Simulation summary

* regular Si-Si bond with an added H atom near the SiO₂/relaxed Si₀.₂₅Ge₀.₇₅(001) interface, 0.7 Å from interface 2 on the Si₀.₂₅Ge₀.₇₅ side: TASK (remark: one site in one model; the passivant doesn't stay bonded at the defect; the defect moves or rebonds away from this site; its rebonding leaves an atom further out short of a bond; the same calculation in HSE06 missed its lab check) transition level above valence band of Si0.25Ge0.75 (+1/-1) 0.28 eV